gupeiite (triiron silicide), (110) face, 7.8 Å film
functional: BLYP
density of electronic states g(E) within roughly 0.2 eV on either side of the Fermi level: 0.879 states/eV per atom
spin polarisation of the electronic states near the Fermi level: -33.41 %
max. atomic spin moment m_s: 2.599 μB